First-principles data

RPBE on r²SCAN geometries gives lanthanum on a lattice site in tungsten (Pm-3n) (most stable of the symmetry-inequivalent sites) (remark: not checked against measurements) a solution energy (against bulk La) of 4.56 eV.
PBEsol on r²SCAN geometries gives osmium at an interstitial site in AlN2Ti (I4_1/amd) (alloy with an ordered atomic arrangement) (remark: not checked against measurements) a solution energy (against bulk Os) of 10.41 eV.